Calculations on ScHfRh4Si2 in Amm2 with r2SCAN meta-GGA yield a calculated energy gap of 0.0 eV.
With HSE06 hybrid DFT, we obtain for RbKCdPb in Ama2 a calculated energy gap of 0.3 eV.
With r2SCAN meta-GGA, we obtain for AcCrOSe₂ in C2/m a calculated energy gap of 0.0 eV.
With HSE06 hybrid DFT, we obtain for Cs₂Li₂P₂S₆ in C2/m a calculated energy gap of 3.6 eV.
Calculations on CuHgGeF6 in C2 with HSE06 hybrid DFT yield a calculated energy gap of 0.0 eV.
With r2SCAN meta-GGA, we obtain for TiTa₃Ga₂C₂ in P3m1 a calculated energy gap of 0.0 eV.
Calculations on Sr₂Sc₂Sn₂O in I4/mmm with HSE06 hybrid DFT yield a calculated energy gap of 0.0 eV.
With r2SCAN meta-GGA, we obtain for Mg3Au3Al2 in P63/mcm a calculated energy gap of 0.0 eV.
Calculations on C11H16Cu3N6OS3 in P-1 with HSE06 hybrid DFT yield a calculated energy gap of 2.2 eV.
Calculations on Sr₃Lu₂O₆ in I4/mmm with GW (G0W0 from r²SCAN) yield a calculated energy gap of 4.8 eV.
Calculations on LiF₃ in R3̄m with HSE06 hybrid DFT yield a calculated energy gap of 4.0 eV.
Calculations on Sc₄Mg₃Ag in P4/mmm with r2SCAN meta-GGA yield a calculated energy gap of 0.0 eV.
Calculations on LiCuMgS₂ in Pccm with HSE06 hybrid DFT yield a calculated energy gap of 3.2 eV.
Calculations on Tl₂AgRhF₆ in Fm3̄m with HSE06 hybrid DFT yield a calculated energy gap of 3.2 eV.
Calculations on TlBa₂Cu₂AmO₇ in Pmm2 with HSE06 hybrid DFT yield a calculated energy gap of 1.6 eV.
With r2SCAN meta-GGA, we obtain for KAcTe₂O₈ in C2/m a calculated energy gap of 2.6 eV.
Calculations on RbPbCuF₆ in Imma with r²SCAN+U yield a calculated energy gap of 0.4 eV.
Calculations on CsCuCrF₆ in Imma with HSE06 hybrid DFT yield a calculated energy gap of 4.1 eV.
Calculations on YbYAgS₃ in C2/m with HSE06 hybrid DFT yield a calculated energy gap of 0.8 eV.
With HSE06 hybrid DFT, we obtain for NaLiGeSe₃ in Cmcm a calculated energy gap of 0.8 eV.
With r²SCAN+rVV10, we obtain for Fr₂KAmCl₆ in Fm3̄m a calculated energy gap of 0.7 eV.
Calculations on Na₃PmDy₂Te₆ in C2/m with HSE06 hybrid DFT (remark: 4f levels left out) yield a calculated energy gap of 1.7 eV.
Calculations on Gd₂Au₂Sn in P4/mbm with HSE06 hybrid DFT yield a calculated energy gap of 0.0 eV.
With HSE06 hybrid DFT, we obtain for MgNbIrZn in F4̄3m a calculated energy gap of 0.4 eV.
With HSE06 hybrid DFT, we obtain for C₈H₁₀N₄ in P2₁/c a calculated energy gap of 3.9 eV.
With HSE06 hybrid DFT, we obtain for EuRuCdH6 in F-43m a calculated energy gap of 1.7 eV.
Calculations on SrPaCl₆ in C2/m with HSE06 hybrid DFT yield a calculated energy gap of 3.3 eV.
Calculations on Li₅TcO₅ in C2/m with HSE06 hybrid DFT yield a calculated energy gap of 1.6 eV.
Calculations on strontium chromite in P4/mbm with HSE06 hybrid DFT yield a calculated energy gap of 2.1 eV.
Calculations on Rb₂MnMoN₄ in C2 with r2SCAN meta-GGA yield a calculated energy gap of 0.0 eV.
With r2SCAN meta-GGA, we obtain for ScIrGa in P6̄2m a calculated energy gap of 0.0 eV.
Calculations on RaSeS2 in P-421m with r²SCAN+rVV10 yield a calculated energy gap of 1.6 eV.